4H-silicon carbide, substitutional N on the C site complexed with the C vacancy, 4H polytype, charge 0, spin 1/2, on the hexagonal site of C and the quasi-cubic site of C, about Cs symmetry, nucleus: C with 4 Si at 1.87 to 1.90 Å, 1.88 Å from the atom with the most spin, mean of 2 alike by r²SCAN on HSE06 geometries => net spin on the atom (in its Voronoi cell) 0.069 electrons
beta-Si3N4 (P63/m), P on Si's site next to P on Si's site, charge -1, spin 1/2, about C1 symmetry, nucleus: Si with 4 N at 1.73 to 1.76 Å, 2.99 Å from the atom with the most spin by HSE06 (remark: this charge is never the stable one) => net spin on the atom (in its Voronoi cell) 0.007 electrons, net s spin on the atom (in its PAW sphere) 0.004 electrons, net p spin on the atom (in its PAW sphere) 0.003 electrons, net d spin on the atom (in its PAW sphere) 0.001 electrons
bixbyite indium(III) oxide (Ia-3, No. 206), substitutional Si on the In site complexed with an O interstitial, charge 0, spin 1/2, on the In site with 6 O at a mean 2.19 Å, about C1 symmetry, nucleus: Si with 4 O at 1.62 to 1.68 Å, part of the defect, 3.49 Å from the atom with the most spin by DD-PBE0 on HSE06 geometries (remark: this charge is never the stable one) => net spin on the atom (in its Voronoi cell) 0.008 electrons
silicon, Os interstitial, charge +1, spin 1/2, about D2d symmetry, nucleus: Si with 4 Si at 2.36 to 2.40 Å and 1 Os at 2.71 Å, 2.71 Å from the atom with the most spin, mean of 4 alike by DD-PBE0 on HSE06 geometries (remark: sensitive to the k-mesh) => net spin on the atom (in its Voronoi cell) 0.003 electrons
m-hafnia, substitutional Sc on the Hf site, charge 0, spin 1/2, about C1 symmetry, nucleus: Hf with 7 O at 2.04 to 2.23 Å, 2.23 Å from the atom with the most spin by r²SCAN on HSE06 geometries (remark: a lower, rearranged state exists) => net spin on the atom (in its Voronoi cell) -0.012 electrons
anatase (titanium dioxide), substitutional Cu on the Ti site, charge 0, spin 3/2, about C2v symmetry, nucleus: Ti with 6 O at 1.81 to 2.10 Å, 3.15 Å from the atom with the most spin, mean of 2 alike by PBEsol on HSE06 geometries (remark: a lower, rearranged state exists) => net spin on the atom (in its Voronoi cell) -0.020 electrons
zircon-type hafnium silicate, O vacancy complexed with the H interstitial, charge 0, spin 1/2, about Cs symmetry, nucleus: Hf with 7 O at 2.10 to 2.31 Å and 1 H at 2.33 Å, 3.66 Å from the atom with the most spin by PBEsol on HSE06 geometries (remark: this charge is never the stable one) => net spin on the atom (in its Voronoi cell) 0.188 electrons
ordered Hf0.5Zr0.5O2 (Pc, No. 7), Zr vacancy, polar orthorhombic phase, Hf and Zr in alternate (001) planes, charge -3, spin 1/2, about C1 symmetry, nucleus: Hf with 7 O at 2.01 to 2.31 Å, 4.17 Å from the atom with the most spin by HSE06 (remark: this charge is never the stable one) => net spin on the atom (in its Voronoi cell) 0.007 electrons, net p spin on the atom (in its PAW sphere) 0.002 electrons, net d spin on the atom (in its PAW sphere) 0.004 electrons
InGaZnO4 (P2/m), interstitial N, Ga and Zn ordered in rows, charge +2, spin 1/2, about Cs symmetry, nucleus: Ga with 5 O at 1.83 to 2.09 Å, 2.47 Å from the atom with the most spin by r²SCAN on HSE06 geometries => net spin on the atom (in its Voronoi cell) -0.001 electrons
diamond-cubic Ge (Fd-3m), vacancy of Ge, at the measured lattice, charge -3, spin 1/2, about C1 symmetry, nucleus: Ge with 4 Ge at 2.46 to 2.51 Å, 5.68 Å from the atom with the most spin by r²SCAN on HSE06 geometries (remark: probably depends on the cell's size; sensitive to the k-mesh) => net spin on the atom (in its Voronoi cell) 0.018 electrons
α-quartz silica (P3_221, No. 154), Au interstitial, charge +2, spin 1/2, about C2 symmetry, nucleus: Si with 4 O at 1.57 to 1.70 Å, 2.88 Å from the atom with the most spin, mean of 2 alike by PBEsol on HSE06 geometries => net spin on the atom (in its Voronoi cell) -0.001 electrons
zinc-blende SiGe (F-43m), vacancy of Ge next to interstitial F, an ordered alloy, charge -1, spin 1, about Cs symmetry, nucleus: Ge with 3 Si at 2.39 to 2.42 Å, with the most spin, mean of 3 alike by PBEsol on HSE06 geometries => net spin on the atom (in its Voronoi cell) 0.236 electrons
wurtzite GaN (P63mc), Pt on Ga's site, charge 0, spin 3/2, about C3v symmetry, nucleus: Pt with 4 N at 2.09 to 2.10 Å, part of the defect and with the most spin by PBEsol on HSE06 geometries => net spin on the atom (in its Voronoi cell) 1.400 electrons
gallium phosphide, gallium–phosphorus divacancy, charge +1, spin 1/2, about Cs symmetry, nucleus: P with 3 Ga at 2.31 to 2.34 Å, 3.6 Å from the atom with the most spin, mean of 2 alike by HSE06 => net spin on the atom (in its Voronoi cell) 0.056 electrons, net s spin on the atom (in its PAW sphere) 0.007 electrons, net p spin on the atom (in its PAW sphere) 0.029 electrons, net d spin on the atom (in its PAW sphere) 0.001 electrons
A-type lanthana, substitutional F on the O site, charge 0, spin 1/2, on the O site with 6 La at a mean 2.73 Å, about C3v symmetry, nucleus: La with 7 O at 2.33 to 2.75 Å, 3.86 Å from the atom with the most spin, mean of 3 alike by PBEsol on HSE06 geometries (remark: this charge is never the stable one; the defect's images may have set the spin's place) => net spin on the atom (in its Voronoi cell) 0.009 electrons
zinc oxide, substitutional Cu on the Zn site, charge 0, spin 1/2, about Cs symmetry, nucleus: Cu with 4 O at 1.89 to 2.01 Å, part of the defect and with the most spin by PBEsol on HSE06 geometries (remark: not a gapped ground state in this method; its structure isn't quite that of the measured centre) => net spin on the atom (in its Voronoi cell) 0.596 electrons
rutile GeO2 (P42/mnm), F on O's site next to a vacancy of Ge, charge -2, spin 1/2, about Cs symmetry, nucleus: F with 2 Ge at 1.90 to 1.91 Å, part of the defect, 3.97 Å from the atom with the most spin by PBEsol on HSE06 geometries => net spin on the atom (in its Voronoi cell) 0.000 electrons
sinoite (disilicon dinitride oxide), nitrogen–silicon divacancy, charge 0, spin 1/2, about C1 symmetry, nucleus: Si with 1 O at 1.63 Å and 3 N at 1.72 to 1.73 Å, 1.72 Å from the atom with the most spin, mean of 2 alike by r²SCAN on HSE06 geometries => net spin on the atom (in its Voronoi cell) 0.002 electrons
aluminum nitride, substitutional Si on the N site, charge +2, spin 3/2, about C3v symmetry, nucleus: Si with 4 Al at 2.39 to 2.42 Å, part of the defect and with the most spin by DD-PBE0 on HSE06 geometries => net spin on the atom (in its Voronoi cell) 1.447 electrons
sapphire (aluminum oxide), substitutional N on the O site complexed with substitutional N on the O site, charge +1, spin 1/2, about C1 symmetry, nucleus: Al with 4 O at 1.76 to 2.22 Å and 2 N at 1.86 to 2.05 Å, 2.05 Å from the atom with the most spin by r²SCAN on HSE06 geometries => net spin on the atom (in its Voronoi cell) 0.022 electrons